Computed values

crystal & symmetry & system & method & remark & result \\
\hline
monoclinic HfO2 & - & Li_i center, in the lowest form on its migration path & r2SCAN meta-GGA & not checked against measurements & min eig(Pij), elastic dipole tensor, q = +1, EF − E_VBM = 0 (positive for expansion) -2.5 eV; intermediate principal value of the elastic dipole tensor (positive = expansive) for charge state +1, Fermi level at the VBM 2.6 eV; P1 in the +1 charge state for EF = Ev (elastic dipole principal values ordered P1 ≥ P2 ≥ P3, positive for dilatation of the crystal) 8.0 eV \\
3C-SiC & F-43m & Ge on Si's site next to a vacancy of Si, in the lowest form on its migration path & r2SCAN meta-GGA & not checked against measurements & P_min (q = 0), lowest principal value of the elastic dipole tensor Pij (P > 0 for expansion) -22.9 eV; P2 (q = 0), elastic dipole tensor eigenvalue with P1 ≤ P2 ≤ P3 (positive for expansion) -11.4 eV; largest principal value of the elastic dipole tensor in charge state 0 (positive for lattice expansion) 8.3 eV \\
diamond (C) & - & (H_i + v_C) complex, in its lowest form at each charge & DD-r2SCAN & - & min eig(Pij), elastic dipole tensor, q = -1, EF − E_VBM = 0 (positive for expansion) 3.2 eV; intermediate principal value of the elastic dipole tensor (positive = expansive) for charge state -1, Fermi level at the VBM 3.2 eV; P1 in the -1 charge state for EF = Ev (elastic dipole principal values ordered P1 ≥ P2 ≥ P3, positive for dilatation of the crystal) 12.2 eV \\
w-AlN & - & (v_Al + Si_Al) complex, in the lowest form on its migration path & r2SCAN meta-GGA & a rival form or path lies close; not checked against measurements & min eig(Pij), elastic dipole tensor, q = -2, EF − E_VBM = 0 (positive for expansion) -11.9 eV; intermediate principal value of the elastic dipole tensor (positive = expansive) for charge state -2, Fermi level at the VBM 10.6 eV; P1 in the -2 charge state for EF = Ev (elastic dipole principal values ordered P1 ≥ P2 ≥ P3, positive for dilatation of the crystal) 10.7 eV \\
diamond cubic Si & - & (F_i + Sb_Si) complex, in its lowest form at each charge & HSE06 hybrid DFT & the pair may not be bound & min eig(Pij), elastic dipole tensor, q = +2, EF − E_VBM = 0 (positive for expansion) 11.5 eV; intermediate principal value of the elastic dipole tensor (positive = expansive) for charge state +2, Fermi level at the VBM 11.6 eV; P1 in the +2 charge state for EF = Ev (elastic dipole principal values ordered P1 ≥ P2 ≥ P3, positive for dilatation of the crystal) 23.8 eV \\
θ-CuAl2 & I4/mcm & Rh on Cu's site & RPBE & not checked against measurements & algebraically smallest eigenvalue of Pij, the elastic dipole tensor (positive if the crystal expands) 1.4 eV; P2, elastic dipole tensor eigenvalue with P1 ≤ P2 ≤ P3 (positive for expansion) 1.4 eV; highest principal component of the elastic dipole tensor, P_max (positive for expansion of the host) 1.9 eV \\
α-GaN & - & As_Ga center, in its lowest form at each charge & r2SCAN meta-GGA & not checked against measurements & min eig(Pij), elastic dipole tensor, q = +2, EF − E_VBM = 0 (positive for expansion) -2.8 eV; intermediate principal value of the elastic dipole tensor (positive = expansive) for charge state +2, Fermi level at the VBM 3.3 eV; P1 in the +2 charge state for EF = Ev (elastic dipole principal values ordered P1 ≥ P2 ≥ P3, positive for dilatation of the crystal) 3.3 eV \\
theta-Al2O3 & - & v_O center, in its lowest form at each charge & HSE06 hybrid DFT & not checked against measurements & min eig(Pij), elastic dipole tensor, q = +2, EF − E_VBM = 0 (positive for expansion) -0.9 eV; intermediate principal value of the elastic dipole tensor (positive = expansive) for charge state +2, Fermi level at the VBM -0.2 eV; P1 in the +2 charge state for EF = Ev (elastic dipole principal values ordered P1 ≥ P2 ≥ P3, positive for dilatation of the crystal) 11.0 eV \\
zinc-blende InP & - & Cu_i center, in the lowest form on its migration path & DD-r2SCAN & the same calculation in r2SCAN missed its lab check & min eig(Pij), elastic dipole tensor, q = +1, EF − E_VBM = 0 (positive for expansion) 3.4 eV; intermediate principal value of the elastic dipole tensor (positive = expansive) for charge state +1, Fermi level at the VBM 3.4 eV; P1 in the +1 charge state for EF = Ev (elastic dipole principal values ordered P1 ≥ P2 ≥ P3, positive for dilatation of the crystal) 4.6 eV \\
α-quartz SiO2 & P3221 & (C_O + B_Si) complex, in its lowest form at each charge & HSE06 hybrid DFT & not checked against measurements & min eig(Pij), elastic dipole tensor, q = +1, EF − E_VBM = 0 (positive for expansion) -19.1 eV; intermediate principal value of the elastic dipole tensor (positive = expansive) for charge state +1, Fermi level at the VBM -1.1 eV; P1 in the +1 charge state for EF = Ev (elastic dipole principal values ordered P1 ≥ P2 ≥ P3, positive for dilatation of the crystal) 6.8 eV \\
bixbyite In2O3 & Ia-3 & Cr on In's site, in its lowest form at each charge & DD-r2SCAN & the supercell may bias an open shell's anisotropy; not checked against measurements & P_min (q = 0), lowest principal value of the elastic dipole tensor Pij (P > 0 for expansion) -9.7 eV; P2 (q = 0), elastic dipole tensor eigenvalue with P1 ≤ P2 ≤ P3 (positive for expansion) -9.7 eV; largest principal value of the elastic dipole tensor in charge state 0 (positive for lattice expansion) -8.5 eV \\
InGaZnO4 & P2/m & (Zn_Ga + Si_Ga) complex, with its cations ordered, in its lowest form at each charge & HSEsol & not checked against measurements & P_min (q = 0), lowest principal value of the elastic dipole tensor Pij (P > 0 for expansion) -3.3 eV; P2 (q = 0), elastic dipole tensor eigenvalue with P1 ≤ P2 ≤ P3 (positive for expansion) -2.5 eV; largest principal value of the elastic dipole tensor in charge state 0 (positive for lattice expansion) 2.6 eV \\
α-MoSi2 & I4/mmm & Ta_Mo center & RPBE & not checked against measurements & algebraically smallest eigenvalue of Pij, the elastic dipole tensor (positive if the crystal expands) 2.8 eV; P2, elastic dipole tensor eigenvalue with P1 ≤ P2 ≤ P3 (positive for expansion) 2.8 eV; highest principal component of the elastic dipole tensor, P_max (positive for expansion of the host) 7.0 eV \\
monoclinic ZrO2 & - & S_O center, in its lowest form at each charge & HSE06 hybrid DFT & the supercell may bias an open shell's anisotropy; not checked against measurements & min eig(Pij), elastic dipole tensor, q = -1, EF − E_VBM = 0 (positive for expansion) -1.0 eV; intermediate principal value of the elastic dipole tensor (positive = expansive) for charge state -1, Fermi level at the VBM 10.5 eV; P1 in the -1 charge state for EF = Ev (elastic dipole principal values ordered P1 ≥ P2 ≥ P3, positive for dilatation of the crystal) 22.0 eV \\
HfZrO4 & Pc & (O_i + O_i) complex, an ordered alloy, in its lowest form at each charge & HSE06 hybrid DFT & not checked against measurements & P_min (q = 0), lowest principal value of the elastic dipole tensor Pij (P > 0 for expansion) 11.9 eV; P2 (q = 0), elastic dipole tensor eigenvalue with P1 ≤ P2 ≤ P3 (positive for expansion) 12.2 eV; largest principal value of the elastic dipole tensor in charge state 0 (positive for lattice expansion) 26.8 eV \\
diamond-cubic Ge & Fd-3m & interstitial F next to interstitial F, in its lowest form at each charge & r2SCAN meta-GGA & - & P_min (q = 0), lowest principal value of the elastic dipole tensor Pij (P > 0 for expansion) 2.3 eV; P2 (q = 0), elastic dipole tensor eigenvalue with P1 ≤ P2 ≤ P3 (positive for expansion) 2.6 eV; largest principal value of the elastic dipole tensor in charge state 0 (positive for lattice expansion) 18.9 eV \\
beta-Si3N4 & P63/m & Ge_i center, in the lowest form on its migration path & r2SCAN meta-GGA & not checked against measurements & P_min (q = 0), lowest principal value of the elastic dipole tensor Pij (P > 0 for expansion) 3.3 eV; P2 (q = 0), elastic dipole tensor eigenvalue with P1 ≤ P2 ≤ P3 (positive for expansion) 10.1 eV; largest principal value of the elastic dipole tensor in charge state 0 (positive for lattice expansion) 10.1 eV \\
zinc-blende GaP & F-43m & Ti_Ga center, in its lowest form at each charge & HSE06 hybrid DFT & not checked against measurements & P_min (q = 0), lowest principal value of the elastic dipole tensor Pij (P > 0 for expansion) 2.7 eV; P2 (q = 0), elastic dipole tensor eigenvalue with P1 ≤ P2 ≤ P3 (positive for expansion) 2.7 eV; largest principal value of the elastic dipole tensor in charge state 0 (positive for lattice expansion) 4.4 eV \\
beta-Ga2O3 & C2/m, No. 12 & Tc on the Ga site, energetically preferred configuration in each charge state & HSE06 hybrid DFT & the supercell may bias an open shell's anisotropy; not checked against measurements & min eig(Pij), elastic dipole tensor, q = +1, EF − E_VBM = 0 (positive for expansion) 2.8 eV; intermediate principal value of the elastic dipole tensor (positive = expansive) for charge state +1, Fermi level at the VBM 4.5 eV; P1 in the +1 charge state for EF = Ev (elastic dipole principal values ordered P1 ≥ P2 ≥ P3, positive for dilatation of the crystal) 5.0 eV \\
zinc-blende SiGe & F-43m & Br_i center, an ordered alloy, in the lowest form on its migration path & r2SCAN meta-GGA & a rival form or path lies close; not checked against measurements & min eig(Pij), elastic dipole tensor, q = +1, EF − E_VBM = 0 (positive for expansion) 6.1 eV; intermediate principal value of the elastic dipole tensor (positive = expansive) for charge state +1, Fermi level at the VBM 8.4 eV; P1 in the +1 charge state for EF = Ev (elastic dipole principal values ordered P1 ≥ P2 ≥ P3, positive for dilatation of the crystal) 31.0 eV \\
θ-TaN & P-6m2 & interstitial C, in the lowest form on its migration path & r2SCAN meta-GGA & a rival form or path lies close; not checked against measurements & algebraically smallest eigenvalue of Pij, the elastic dipole tensor (positive if the crystal expands) 23.6 eV; P2, elastic dipole tensor eigenvalue with P1 ≤ P2 ≤ P3 (positive for expansion) 23.6 eV; highest principal component of the elastic dipole tensor, P_max (positive for expansion of the host) 39.2 eV \\